Calculated properties

Within r2SCAN, InZn3Zr12 (P4/mmm) is found to have a B_0 of 98 GPa.
Within r2SCAN, In3Ba4 (R-3m) is found to have an enthalpy of formation of -0.46 eV atom⁻¹.
Within r2SCAN, Zr4CN3 (Pm-3m) is found to have a Zr 4d partial density of states at the Fermi level per eV per Zr atom of 0.45, a C 2p partial density of states at the Fermi level per eV per C atom of 0.15 and a N 2p partial density of states at the Fermi level per eV per N atom of 0.10.
Within r2SCAN, Hf2ZrZn (P2/m) is found to have an occupation n_5d per Hf atom of 3.1, a centroid of the occupied Hf 5d PDOS (E_F = 0) of -1.80 eV, an occupation n_4d per Zr atom of 3.4, a centroid of the occupied Zr 4d PDOS (E_F = 0) of -1.63 eV, an occupation n_3d per Zn atom of 9.9 and a centroid of the occupied Zn 3d PDOS (E_F = 0) of -7.33 eV.
Within r2SCAN+U, Co2HAsO6 (P1) is found to have an electron effective mass at 17° from [11−1] of 16 mₑ and an electron effective mass at 26° from [101] of 23 mₑ.
Au3Mn2 (C2/m) was studied in r2SCAN, where its enthalpy of formation equals -0.32 eV atom⁻¹.
Within r2SCAN+U, Cu3CoO6H6Cl2 (P21) is found to have an electron m* at 15° relative to the a axis of 6.4 mₑ and an effective electron mass at 15° to the ab-plane normal of 34 mₑ.
Within r2SCAN+U shifted to the HSE06 gap, RhCoSr3O6 (C2/c) is found to have a refractive index in the long-wavelength limit of 2.22, an electronic part of the relative permittivity (ε_el) of 4.92, a real part of the complex refractive index at 589 nm of 2.15, a long-wavelength Δn of 0.240, an optical birefringence at 589 nm of 1.234 and a direct-transition absorption onset at α = 1 × 10⁴ cm⁻¹ of 1.84 eV.
PdNbTaTi (F-43m) was studied in r2SCAN, where its plasma energy equals 3.43 eV, its RMS Fermi velocity equals 3.94 ×10⁵ m/s and its product of electrical resistivity ρ and carrier mean free path λ equals 17.4 ×10⁻¹⁶ Ω m².
Within r2SCAN+rVV10, Ga3I2Br (Cmcm) is found to have a calculated smallest direct gap including spin–orbit coupling (SOC) of 0.93 eV.
ErSm2Rb3S6 (C2/m) was studied in r2SCAN+rVV10, where its conduction-band effective mass equals 0.55 mₑ.
Within r2SCAN+U, Mn3Mg2O8 (R-3m) is found to have a mean Mn spin magnetic moment including the spin polarization it induces of 3 μB.
Ga3Ir2Ni (P4/mmm) was studied in r2SCAN, where its cell volume per atom equals 13.2 Å³/atom.
La5CaSe6 (C2/m) was studied in r2SCAN+rVV10, where its absorption cross section per unit volume of a small sphere in water from 400 to 700 nm equals 25 μm²/μm³ and its absorption cross section per unit volume of a small sphere in water from 700 to 1350 nm equals 27 μm²/μm³.
ZnAuCe (Pnma) was studied in r2SCAN, where its fractional change in magnetic moment per fractional change in volume equals 0.51 and its inverse volume compressibility equals 69.1 GPa.
Within r2SCAN, Al3PdTi2 (P63/mmc) is found to have a calculated energy gap of 0.00 eV.
Within r2SCAN, Ga2Zn5Mg (Immm) is found to have an absorption cross section per unit volume of a small sphere in water from 400 to 700 nm of 8.8 μm²/μm³ and an absorption cross section per unit volume of a small sphere in water from 700 to 1350 nm of 2.7 μm²/μm³.
Within r2SCAN, MgLaSi (C2/m) is found to have an imaginary part of the interband dielectric function at 3 eV of 15 and an imaginary part of the interband dielectric function at 5 eV of 8.5.
Cu2Pd5La2 (P4/mmm) was studied in r2SCAN, where its enthalpy of formation equals -0.61 eV atom⁻¹.
Within r2SCAN, InCu2Ce (Fm-3m) is found to have a wavelength at the reflectance minimum of 500 nm and a reflectance R(λ_dip) of 36 %.
Within r2SCAN, Bi2PtPd3 (Immm) is found to have an occupation n_6p per Bi atom of 3.0 and a centroid of the occupied Bi 6p PDOS (E_F = 0) of -3.81 eV.
Ti3Ni4Ge2Si2 (Immm) was studied in r2SCAN, where its mean Ti Bader volume equals 10.3 Å^3, its mean Ni Bader volume equals 12.7 Å^3, its mean Ge Bader volume equals 18.9 Å^3 and its mean Si Bader volume equals 12.8 Å^3.
Within r2SCAN, Cs2H2P2O7 (C2/c) is found to have a mean Bader charge on cesium atoms of 0.91 e, a mean Bader charge on hydrogen atoms of 0.66 e, a mean Bader charge on phosphorus atoms of 3.85 e and a mean Bader charge on oxygen atoms of -1.55 e.
Ti2SrF10 (C2/c) was studied in r2SCAN shifted to the HSE06 gap, where its direct-transition absorption onset at α = 1 × 10⁴ cm⁻¹ equals 6.24 eV, its calculated onset energy in excess of the band gap E_g equals 0.13 eV, its direct-transition absorption onset at α = 10 × 10⁴ cm⁻¹ equals 6.64 eV, its direct absorption coefficient at 589 nm equals 0.00 per μm and its limiting efficiency of a 0.5-micrometre-thick solar cell based on the direct absorption spectrum equals 0.0 %.
Within r2SCAN, AgB2O4 (I-42d) is found to have a linear pressure coefficient of E_g of 0.3 meV/GPa, a calculated band-gap deformation potential dE_g/d ln V of -0.05 eV, a calculated derivative of the smallest direct gap with respect to ln V of -0.05 eV, a fractional change in magnetic moment per fractional change in volume of 0.01 and an inverse volume compressibility of 170 GPa.
Within r2SCAN, GaAuNb2 (P4/mmm) is found to have a resistivity–mean free path product along the worst axis of 15.3 ×10⁻¹⁶ Ω m².
Within r2SCAN, Sn2In6CuCa2 (P4/mmm) is found to have a cell volume per atom of 24.7 Å³/atom.
Within r2SCAN, Sc3HfCu2 (P4mm) is found to have a width of the energy range where the principal components of Re ε differ in sign of 0.00 eV and an interband ε_2 averaged over 800–2500 nm of 36.
PtPbTeO6 (P-31c) was studied in r2SCAN, where its inverse volume compressibility equals 100 GPa.
Within r2SCAN, CoZr2Ge (P21/m) is found to have a magnetization M of 0.00 μB/atom.
Within r2SCAN, CuSrBaGe2Si (Fmmm) is found to have an enthalpy of formation of -0.58 eV atom⁻¹.
Within r2SCAN, Nb4TaB6 (Cmmm) is found to have an interband ε_2 averaged over 800–2500 nm of 37.